Simulation summary

Calculations on an interstitial hydrogen atom complexed with a titanium-for-hafnium substitution (H(i)–Ti(Hf)) in polar orthorhombic hafnium dioxide (Pca2_1) (C1 geometry, q = -3) with r2SCAN meta-GGA yield an interatomic distance d_H–Hf from the defect H, averaged over 2 adjacent Hf atoms of 1.953 Å and a net spin magnetic moment of 2 μ_B.